DFT results

[r2SCAN+rVV10] adsorbed gold cluster of 3 atoms on clean NiAl(110), lowest-energy 3D or upright configuration: shortest Au-Au distance in the cluster = 2.62 Å, minimum distance to surface Ni atoms = 2.54 Å, net atomic charge summed over the cluster, Bader method = -1.58 e, sum of the Hirshfeld spin moments of the cluster atoms = 0.0 Bohr magnetons, E_adh (vs. isolated cluster at its as-adsorbed geometry, positive if bound) = 6.60 eV